{"formula": "gallium zinc oxide (amorphous, 1 Ga per 5 Zn)", "case": "O vacancy (charge +1; the missing O was bonded to 1 Ga and 3 Zn; nearest metals Ga at 1.7 Å, Zn at 1.9 Å, Zn at 2.2 Å, Zn at 2.7 Å and Zn at 3.3 Å)", "xc": "LAK on r2SCAN geometries", "remark": "not checked against measurements; a learned potential made the glass; the structure isn't a minimum in HSE06; this form is never the stable one in HSE06", "In, Ga and H hyperfine-induced ESR width (SD of the full spectrum about its centre) [mT]": 18.0, "rms EPR linewidth ΔB_rms (whole pattern, In, Ga and H hyperfine structure, top-contributing nucleus left out) [mT]": 0.2, "unpaired-spin participation ratio relative to the cell size (about 150 atoms)": 0.074}
{"formula": "InGaZnO₄ (amorphous, quench rate = 270 K/ps)", "case": "O vacancy (charge +1; the missing O was bonded to 1 In, 1 Ga and 2 Zn; nearest metals Ga at 1.8 Å, Zn at 2.1 Å, In at 2.3 Å, Zn at 2.7 Å and Ga at 3.5 Å)", "xc": "LAK on r2SCAN geometries", "remark": "not checked against measurements; a learned potential made the glass; it may ionize in a larger cell; this form is never the stable one in HSE06", "In, Ga and H hyperfine-induced ESR width (SD of the full spectrum about its centre) [mT]": 43.4, "rms EPR linewidth ΔB_rms (whole pattern, In, Ga and H hyperfine structure, top-contributing nucleus left out) [mT]": 14.0, "unpaired-spin participation ratio relative to the cell size (about 170 atoms)": 0.058}
{"formula": "gallium zinc oxide (amorphous, 2 Ga per 1 Zn)", "case": "O vacancy holding one H (charge 0; as H on metal; the missing O was bonded to 3 Ga; nearest metals Ga at 1.7 Å, Ga at 1.7 Å, Ga at 2.0 Å, Ga at 3.3 Å and Zn at 3.4 Å)", "xc": "HSE06 on r2SCAN geometries", "remark": "not checked against measurements; a learned potential made the glass; this form is never the stable one in HSE06", "In, Ga and H hyperfine-induced ESR width (SD of the full spectrum about its centre) [mT]": 125.1, "rms EPR linewidth ΔB_rms (whole pattern, In, Ga and H hyperfine structure, top-contributing nucleus left out) [mT]": 17.9, "unpaired-spin participation ratio relative to the cell size (about 170 atoms)": 0.027}
{"formula": "indium gallium oxide (amorphous, 1 In per 2 Ga)", "case": "interstitial H (charge 0; as H on metal; nearest metals Ga at 2.1 Å, Ga at 2.5 Å, In at 2.5 Å, Ga at 2.6 Å and Ga at 3.1 Å)", "xc": "HSE06 on r2SCAN geometries", "remark": "not checked against measurements; a learned potential made the glass; this form is never the stable one in HSE06", "In, Ga and H hyperfine-induced ESR width (SD of the full spectrum about its centre) [mT]": 25.3, "rms EPR linewidth ΔB_rms (whole pattern, In, Ga and H hyperfine structure, top-contributing nucleus left out) [mT]": 11.9, "unpaired-spin participation ratio relative to the cell size (about 180 atoms)": 0.020}